Computed values

At the r²SCAN+U level, Fe4Nb2O9 (Cc) shows a calculated energy band gap of 1.88 eV.